Calculated properties

Within r2SCAN+rVV10, the etch step (*O)2SiF2 + HF(g) + iPrOH(g) → (*O)SiF3 + *OH + CH3(CH(CH3)(OH))(g) (HF breaking the Si-O back bond, with iPrOH as the proton's relay; once the site has reacted with 1 HF) on a-SiO2 surface with OH coverage of 4.1 nm⁻² (Si site with initial bond lengths Si-F 1.57, 1.58 Å and Si-O 1.60, 1.61 Å, breaking the 1.61 Å bond, 1.45 nm² cell) (remark: this method missed its lab check on barriers; one patch of a glass that a learned potential made; one site of one small amorphous model; the surface is metastable, as it has a lower form) is found to have a barrier height ΔE‡ above the adsorbed pre-reaction complex of 0.59 eV and an overall Ea (max. rise from any state to a later one, incl. desorption) of 1.08 eV.
Within r2SCAN+rVV10, the reaction P(SiH3)3(g) → P(SiH3)2* + SiH3* (dissociative adsorption) at the two atoms of one dimer (bare Ge and bare Ge) on otherwise H-covered Ge(001)-2×1 (2.56 nm² cell) (remark: this method missed its lab check on barriers) is found to have a ΔE‡ (from the adsorbed state) of 0.53 eV, a ΔETS with reactants at infinite separation as reference of -0.82 eV and a barrier for the reverse reaction of 1.26 eV.